Simulation summary

At the DD-PBE0 on HSE06 geometries level, a Tc-for-Ti substitution (Tc_{Ti}) in rutile TiO2 [P4_2/mnm] (charge -2, spin 3/2, about Cs symmetry, nucleus: Tc with 6 O at 1.97 to 2.06 Å, part of the defect and with the most spin) (remark: transition-metal guests' couplings missed their lab check; this charge is never the stable one; the orbital term is left out, and may be large) shows an isotropic ⁹⁹Tc hyperfine coupling a of -225 MHz and an axial ⁹⁹Tc hyperfine coupling b (A∥ = a + 2b) of 38.8 MHz.